Computed values

Compound; Space group; System; Theory; Remark; Result
FeRu7; Fm-3m; on the lattice of TiRu7; r²SCAN; -; "density of states within about 0.2 eV of the Fermi level 0.981 states/eV per atom; spin polarisation near the Fermi level -0.30 %; largest spin moment on one atom 2.851 μB"
La₄RhAg₃ intermetallic; Pmm2; -0.75% isotropic strain within the (100) plane; r²SCAN+D3(BJ); -; "density of states within about 0.2 eV of the Fermi level 0.821 states/eV per atom; energy relative to the unstrained cell 0.720 meV/atom; mean in-plane stress, positive in tension -0.555 GPa"
V₆C₃N; R3; with the lattice vectors of Ta₆C₃N; GGA-PBEsol; -; density of states within about 0.2 eV of the Fermi level 0.883 states/eV per atom
In₄NPBi₂; P3m1; -; TM; -; density of states within about 0.2 eV of the Fermi level 0.401 states/eV per atom
sodium lithium iron hydride Na₂LiFeH₆; Fm3̄m; -; r²SCAN; -; "density of states within about 0.2 eV of the Fermi level 0.688 states/eV per atom; spin polarisation near the Fermi level -100 %; largest spin moment on one atom 1.098 μB"
ScTiPd₆ intermetallic; P4/mmm; +2% isotropic strain within the (001) plane; TPSS; doubtful; density of states within about 0.2 eV of the Fermi level 0.456 states/eV per atom
strontium magnesium lead oxide SrMg₅Pb₂O; Cm; -; rMS-RPBEl; -; density of states within about 0.2 eV of the Fermi level 0.287 states/eV per atom
PdNS₂F₆; Cmmm; -; r²SCAN+D3(BJ); -; density of states within about 0.2 eV of the Fermi level 0.274 states/eV per atom
strontium lanthanum tin oxide Sr₂LaSnO; P4/mmm; -; HSE; -; density of states within about 0.2 eV of the Fermi level 0.425 states/eV per atom
Pd₆Ga intermetallic; R3̄; -; HSE; -; density of states within about 0.2 eV of the Fermi level 0.555 states/eV per atom
Zr₂Fe₂In intermetallic; P4/mbm; -; TM; -; "density of states within about 0.2 eV of the Fermi level 0.799 states/eV per atom; spin polarisation near the Fermi level -3.45 %; largest spin moment on one atom 1.788 μB"
Ta₃CP; Cmcm; -; r²SCAN; -; density of states within about 0.2 eV of the Fermi level 0.471 states/eV per atom
Fe₃Co₅Pd₂ intermetallic; P3m1; -; mTASK; -; "density of states within about 0.2 eV of the Fermi level 0.836 states/eV per atom; spin polarisation near the Fermi level -70.07 %; largest spin moment on one atom 3.130 μB"
Ni4Co2AuIn3; Pm; +1.5% biaxial strain in the (001) plane, other dimensions held; GGA-PBEsol; -; "density of states within about 0.2 eV of the Fermi level 1.091 states/eV per atom; spin polarisation near the Fermi level -54.59 %; largest spin moment on one atom 1.894 μB; energy relative to the unstrained cell 5.824 meV/atom; mean in-plane stress, positive in tension 3.976 GPa"
calcium gold silicide CaAu₅Si₂; Immm; +0.5% [010] uniaxial strain; DFT-LDA; -; density of states within about 0.2 eV of the Fermi level 0.314 states/eV per atom
Au₇Ni₂ intermetallic; P3̄1m; -1% [11̄00] uniaxial strain; r²SCAN; -; "density of states within about 0.2 eV of the Fermi level 0.589 states/eV per atom; energy relative to the unstrained cell 0.448 meV/atom; uniaxial stress, positive in tension -0.860 GPa"